The band of the Si-O stretch of OH bonded to Ru and Si (one mode per cell) at the reacting site before the step O-H* + O-Ru(EtCp)* → (O)2Ru* + EtCpH (earlier: Ru(EtCp)(dmpd) binds at O-H and loses dmpd as Hdmpd; dmpd = 2,4-dimethylpentadienyl) on amorphous SiO2 with 4.1 OH per nm² (1.5 nm² cell) was studied in rev-vdW-DF2 (remark: not checked against measurements; one small patch, and a learned potential made the glass), where its infrared intensity (per cell, field normal to the surface) equals 0.5 km/mol.